Simulation summary

a-HfO2 with a surface OH coverage of 6.7 per nm², reaction O-[C4H12NSi]* + Hf(OiPr)4 → O-Hf(OiPr)3* + [C4H12NSi]OiPr (Hf(OiPr)4 = tetraisopropoxohafnium) at a full inhibitor layer of bis(dimethylamino)dimethylsilane (bound by SiMe2(NMe2)2 + H* → SiC4H12N* + C2H7N; 1.7 per nm²), in-plane cell area 1.19 nm², pressure of the gas 10 Pa by transition-state theory on rev-vdW-DF2//r²SCAN+rVV10 (remark: not checked against measurements; crowded by its periodic images; one patch of a glass that a learned potential made; with estimated vibrations) -> base-10 logarithm of the unimolecular rate constant from the adsorbed state in s⁻¹ at 250 °C -8.8
a-SiO2 with a surface OH coverage of 4.1 per nm², reaction [C6H5O]* + MoO2Cl2 → Cl* + [C6H5O]MoO2Cl at a full inhibitor layer of phenol (bound by phenol + OH* → C6H5O* + H2O; 4.1 per nm²), less one molecule per cell,, in-plane cell area 1.45 nm², pressure of the gas 10 Pa by transition-state theory on rev-vdW-DF2//r²SCAN+rVV10 (remark: not checked against measurements; one patch of a glass that a learned potential made; the slab has a lower form; with estimated vibrations) -> base-10 logarithm of the unimolecular rate constant from the adsorbed state in s⁻¹ at 400 °C -1.6